LaZnSi [I4_1md] / PET-MAD-S 1.6 (machine-learned potential) / E_f: -0.7 eV atom⁻¹
ordered Zr0.5Ti0.5Mn2 [F-43m] / r²SCAN (remark: doubtful) / mean atomic volume: 14 Å3/atom
MgAgHf2Zr2Pd2 [P4mm], 2:2 superlattice / r²SCAN / mean atomic volume: 19 Å3/atom
Bi4Se2S [R-3m] / HISS+SOC / calculated bandgap: 0.0 eV